Computed values

At the PBEsol level, HfSiC$_{2}$ in P3m1 shows a formation energy of -0.05 eV/atom. According to PBEsol, TaSiC2 in P-4m2 has a ρ of 7.975 g cm⁻³, a mean NN distance of 1.963 Å, an a of 3.222 Å, a lattice constant c of 9.348 Å and a Ta-site bond length averaged over the 4 nearest neighbours of 2.064 Å.